DFT results

* Sn8C4AsPSe2 (Imm2): DFT (r2SCAN) average volume per atom 18.5 Å³/atom
* Sn4S7O (R3): DFT (r2SCAN) average volume per atom 19.7 Å³/atom
* HgZn₄SeTe₄ (Cm, no. 8): DFT-PBEsol average volume per atom 27.9 Å³/atom
* Co₂WGe₂ (Fmmm, no. 69): hybrid DFT (HSE06) average volume per atom 13.1 Å³/atom